We ran PBEsol on a neutral copper antisite on the indium site (next to 6 Co) in Co1 Cu1 In2 in P6/mmm (supercell size: 36 atoms, reference: pure elements) and found that its energy of formation is 1.53 eV.

When Zn substituting for Al in YAB (YAl3B4O12) in R32 (1 in 6) is calculated with AM05+U, the total spin magnetic moment of the cell is 0.998 Bohr magnetons and the largest local magnetic moment (spin contribution) is 0.127 Bohr magnetons.